DFT results

TM run on Ta2S3 in No. 182 finished: density of states within about 0.4 eV of the Fermi level = 0.451 states/eV per atom
hybrid DFT (HSE06) run on NiCu11Sn4 in Pmm2 finished: density of states within about 0.4 eV of the Fermi level = 0.229 states/eV per atom